Simulation summary

Q: What does r2SCAN give for a Ga atom (bonded to 4 O at 1.84 to 1.93 Å) in Ga2O3 in the amorphous phase (quenched sample no. 5, free of defects) (remark: such values missed their lab check; a learned potential made the glass)?
A: The quadrupole interaction constant C_Q of the ⁷¹Ga nucleus is -16.1 MHz and the asymmetry parameter of the nuclear quadrupole interaction is 0.71.

Q: What does HSE06//r²SCAN+rVV10 give for α-quartz SiO2(0001) with 9.7 F per nm², after replacing 1.4 O per nm² by 2 F each (1.44 nm² cell)?
A: The energy of the highest occupied electronic state in the slab's upper half, with the vacuum level at zero is -10.53 eV and the E_CBM − E_vac for the slab's top half is -1.88 eV.

Q: What does HSE06 (partly with r²SCAN force constants) + T-matrix and Boltzmann transport give for Pt_Al in AlN (defect charge +1, spin moment 2 μB, concentration 1·10²⁰ cm⁻³, neglecting scattering by free electrons and holes) (remark: the same calculation in r2SCAN missed its lab check on dopants that give free carriers; the defect's scattering is probably a little low; leaves out scattering by the defect's spin or reorientation)?
A: The ⟨τph-def⁻¹⟩ at 2 THz is 190 ns⁻¹, the ⟨τph-def⁻¹⟩ at 3 THz is 260 ns⁻¹, the ⟨τph-def⁻¹⟩ at 4 THz is 63 ns⁻¹, the ⟨τph-def⁻¹⟩ at 6 THz is 71 ns⁻¹, the ⟨τph-def⁻¹⟩ at 8 THz is 100 ns⁻¹ and the ⟨τph-def⁻¹⟩ at 12 THz is 130 ns⁻¹.

Q: What does binary-encounter-Bethe (BEB) theory on G0W0 levels//ωB97X-D3(BJ) give for gaseous C6F14 (name: perfluorohexane) (remark: not checked against measurements)?
A: The incident electron energy at maximum ionization cross section is 120 eV.

Task: estimate the PBEsol on r²SCAN+rVV10 geometries result for a free-standing (-111) film of 6 cation layers cut from monoclinic (P21/c) ZrO2 (bare, doped with 1 Ce for Zr per 44 Å² cell, dopants in the outermost cation layer) (remark: not checked against measurements).
Answer: Ce incorporation energy per Ce (fluorite CeO2 in, monoclinic ZrO2 out) -0.111 eV per Ce and dopant-induced shift in the vacuum-level step ΔE_vac (dopant side minus far side) -0.36 eV

Q: What does r²SCAN with HSE06 band edges give for Y on Mg's site in MgZn3Se4 (P-43m) (an ordered alloy, with the pure elements as reservoirs) (remark: not checked against measurements)?
A: The defect formation energy at mid-gap is -0.87 eV and the favored charge state for the Fermi level at the gap center is 1 e.

Task: estimate the r2SCAN result for an O atom (bonded to 2 In and 1 Ga; 3.39 Å from the defect) at an O vacancy (charge +2; the missing O was bonded to 1 In and 2 Ga; nearest metals In at 1.9 Å, Ga at 2.5 Å, Ga at 2.6 Å, Ga at 3.0 Å and Ga at 3.3 Å) in amorphous In-Ga-Zn oxide (In:Ga:Zn = 2:3:1) (remark: such values missed their lab check; a learned potential made the glass).
Answer: C_Q(¹⁷O) 5.69 MHz and asymmetry parameter of the nuclear quadrupole interaction 0.23

Task: estimate the PBEsol ΔSCF on HSE06 geometries result for an Al atom (bonded to 3 O at 1.75 to 1.77 Å and 1 H at 1.75 Å; bonded to the added H; 0.5 Å into the amorphous Al2O3 from the interface) at an O vacancy with added H (charge +1; 0.9 Å into the amorphous Al2O3 from the interface) in a stack of a-Al2O3/(-201) β-Ga2O3 heterostructure (remark: atoms' shifts narrowly missed their lab check; one small model of the interface; the glass has partly ordered; the frozen core made Al's shifts 12% off in test molecules).
Answer: Al 2p chemical shift from the average binding energy in the bulk-like region of the amorphous Al2O3 in the absence of the defect 0.62 eV, initial-state Al 2p CLS vs. the mean line of the defect-free a-Al2O3 interior 0.92 eV and Al 2p CLS, screening part (ref. mean line inside defect-free a-Al2O3) -0.30 eV

Task: estimate the r2SCAN result for H trapped at a vacancy of Ti in Ti5Si3 (P63/mcm) (the lowest of the inequivalent Ti sites, H next to 5 Ti) (remark: not checked against measurements; includes the vacancy's move to another kind of site; a site further from the vacancy may bind it more).
Answer: binding energy of interstitial hydrogen to the vacancy excluding ZPE (positive for attraction) -0.43 eV and E_bind(H_i–vacancy) incl. ZPE (attraction positive) -0.45 eV

Task: estimate the r2SCAN result for Sb substituting for As at the Ga core of a 90° Shockley partial in cubic GaAs (F-43m, #216) (Burgers vector 1/6⟨112⟩, line along ⟨110⟩, glide plane (111), core structure: glide set, with the double-period reconstruction, one defect per 16.0 Å of line) (remark: this method missed its lab check in Si).
Answer: defect–dislocation interaction energy, attraction counted as positive, Fermi energy 0.21 eV above the valence band edge 0.53 eV and defect–dislocation interaction energy, attraction counted as positive, Fermi energy 0.82 eV above the valence band edge 0.42 eV

Task: estimate the r²SCAN ΔSCF on r²SCAN+rVV10 geometries result for an O atom (in C4H10AlO; bonded to C and Al, and to Ir of the surface) of the adsorbed product of the step AlMe2(OiPr) → AlMe(OiPr)* + Me* on clean Ir(111) (adsorbed at an areal density of 0.98/nm²) (remark: not checked against measurements; the product may have lower forms).
Answer: core-level O 1s binding-energy shift (relative to O bonded to C and Al in gaseous AlMe2(OiPr), after adding the adsorbate-free surface's work function) -0.30 eV, initial-state part of the O 1s shift (relative to O bonded to C and Al in gaseous AlMe2(OiPr), after adding the adsorbate-free surface's work function) 2.54 eV and final-state (screening) part of the O 1s shift (relative to O bonded to C and Al in gaseous AlMe2(OiPr), after adding the adsorbate-free surface's work function) -2.84 eV

Q: What does rev-vdW-DF2 give for Ru in place of one Mo atom 0.1 Å below the Mo/Si-terminated tetragonal MoSi2(110) surface (remark: this method missed its lab check on pure metals)?
A: The Ru-for-Mo substitution energy vs. solid ruthenium and molybdenum is -1.08 eV and the segregation energy relative to the equivalent site 4.6 Å below the surface (negative if this site is favored) is -1.45 eV.